[r2SCAN+rVV10 shifted to the HSE06 gap] RbGeBr3 (space group Pna2_1): RI at 589 nm (along a) = 2.21, refractive index n_b at 589 nm = 2.19, index of refraction for c-polarized light (589 nm) = 2.27